Q: What does HSE06+D3 give for ruthenium tetraoxide (space group #15) (+1% (001) biaxial strain)?
A: The largest O–ligand distance in the first coordination shell is 1.670 angstrom and the lattice strain Δd/d0 of the (001) planes is -0.492 %.

Task: estimate the DFT-r2SCAN result for orthorhombic lanthanum copper oxide (+1% (001) biaxial strain).
Answer: largest O–ligand distance in the first coordination shell 2.762 angstrom and lattice strain Δd/d0 of the (001) planes -1.209 %

Task: estimate the DFT-r2SCAN result for ordered RbO2I0.25Cl0.75 (space group #44) (+1% uniaxial strain parallel to [010]).
Answer: largest O–ligand distance in the first coordination shell 1.869 angstrom and strain averaged over the two transverse directions -0.216 %

Task: estimate the DFT-HSE06 result for La2AgAuO4 (space group #2).
Answer: largest O–ligand distance in the first coordination shell 2.442 angstrom

Task: estimate the DFT-r2SCAN result for WTeO6 (space group #65) (-1.6% (100) biaxial strain).
Answer: largest O–ligand distance in the first coordination shell 1.928 angstrom and lattice strain Δd/d0 of the (100) planes 0.555 %

Task: estimate the DFT-HSE06 result for strontium zirconium oxide (space group #63).
Answer: largest O–ligand distance in the first coordination shell 2.096 angstrom

Q: What does DFT-HSE06 give for N-Nb2O5 (space group C2/m) (+2% biaxial strain in the (001) plane, other dimensions held) (remark: doubtful: the result may have an error that comes from the set-up or the analysis)?
A: The largest O–ligand distance in the first coordination shell is 2.040 angstrom.

Q: What does DFT-PBEsol give for SrCu2O3 (space group #59) (+0.8% (010) biaxial strain)?
A: The largest O–ligand distance in the first coordination shell is 1.977 angstrom and the lattice strain Δd/d0 of the (010) planes is -0.490 %.

Task: estimate the r2SCAN+D3(BJ) result for C2H5N3O3 (space group Cc) (at 1 GPa).
Answer: largest O–ligand distance in the first coordination shell 1.241 angstrom and ΔV/V -4.257 %

Q: What does HSE06+D3 give for C14H14N4O6 (space group P-1) (-1.2% uniaxial strain along [010])?
A: The largest O–ligand distance in the first coordination shell is 1.267 angstrom and the strain averaged over the two transverse directions is 0.528 %.

Q: What does DFT-PBEsol give for Li2CoCrO4 (space group #12) (+0.5% uniaxial strain parallel to [001])?
A: The largest O–ligand distance in the first coordination shell is 2.162 angstrom and the strain averaged over the two transverse directions is -0.126 %.

Q: What does HSE06+D3 give for chloranil (C6Cl4O2) (-0.75% (001) biaxial strain)?
A: The largest O–ligand distance in the first coordination shell is 1.212 angstrom.

Task: estimate the HSE06+D3 result for CrO2Cl2 (space group #4) (under 0.5 GPa).
Answer: largest O–ligand distance in the first coordination shell 1.551 angstrom and ΔV/V -6.381 %

Task: estimate the DFT-HSE06 result for scandium dioxide (space group #12) (+1.2% (001) biaxial strain).
Answer: largest O–ligand distance in the first coordination shell 2.147 angstrom and lattice strain Δd/d0 of the (001) planes -1.148 %

Task: estimate the DFT-PBEsol result for ordered Mg0.75Zn0.25O (space group #47) (+1% (100) biaxial strain).
Answer: largest O–ligand distance in the first coordination shell 2.143 angstrom and lattice strain Δd/d0 of the (100) planes -0.514 %

Q: What does DFT-HSE06 give for MgVO3 (space group #63)?
A: The largest O–ligand distance in the first coordination shell is 2.045 angstrom.